transition-state theory on ωB97M-V//r²SCAN+rVV10 run on Si(100)-(2×1) with two H per dimer, one on each dimer atom, tricarbonyl(1,3-cyclohexadiene)ruthenium adsorbed, 1.18 nm² cell (remark: not checked against measurements) finished: log10 of the rate coefficient for molecular desorption in s⁻¹ at 150 °C = 12.0
r²SCAN+rVV10 run on amorphous InGaZnO4, one H2 molecule, at one cell's bottleneck, in a ring of 2 Ga, 1 In, 2 Zn and 5 O atoms, centred 1.55 Å from the nearest atom of the undisturbed glass, closest contact H to O 1.86 Å (remark: a learned potential made the glass; bonds of the glass change; for the intact gas, which may also react with the glass) finished: diffusion jump length λ = 3.9 Å, largest net host-atom displacement for the hop across the barrier = 1.0 Å, ΔE‡ for that one hop from the shallower to the deeper site (coarser settings) = 0.67 eV, single-hop migration barrier from the deeper site (coarser settings) = 0.96 eV
r²SCAN+rVV10 run on anatase TiO2 with 2 Zr for Ti in 8 formula units, one quasi-random cell, stress-free, space group P-1 (remark: not checked against measurements) finished: average Ti bond length = 1.952 Å, ECoN(Ti) = 5.9, average Zr bond length = 2.067 Å, ECoN(Zr) = 5.9
r²SCAN ΔSCF on r²SCAN+rVV10 geometries run on a-SiO2 (4.1 F/nm²), C atom (bonded to H and 2 C; one of 3 alike) of intact adsorbed pyridine, coverage 0.69 per nm² (remark: not checked against measurements; one small patch, and a learned potential made the glass; the surface is metastable, as it has a lower form) finished: core-level C 1s binding-energy shift (relative to C bonded to H and 2 C in gaseous pyridine, 1.39 and 1.39 Å from its heavy neighbours) = 0.93 eV, initial-state part of the C 1s shift (relative to C bonded to H and 2 C in gaseous pyridine, 1.39 and 1.39 Å from its heavy neighbours) = 1.61 eV, final-state (screening) part of the C 1s shift (relative to C bonded to H and 2 C in gaseous pyridine, 1.39 and 1.39 Å from its heavy neighbours) = -0.68 eV